Calculated properties

## Li2MgTiO4 in No. 119
DFT-PBEsol results
remark: doubtful
direction-averaged hole mass mh (harmonic mean): 1.439 m_e